When an F atom (in C4F5; bonded to C; F-C 1.36 Å) of reacted hexafluorobutadiene (split into C4F5 (on O) and F (on Hf)) on aminated m-HfO$_2$(001) with 3.8 bridging NH$_2$/nm² and 3.8 bridging OH/nm² (coverage = 0.95/nm2) is calculated with PBEsol ΔSCF on r2SCAN+rVV10 geometries (remark: not checked against measurements; the surface is metastable, as it has a lower form; other products may be lower; less sure, as electrons probably drifted into a level that the hole pulls down), the E$_B$(F 1s) minus E$_B$ of F bonded to C in gaseous C$_4$F$_6$ (F–C 1.35 Å) is -2.07 eV.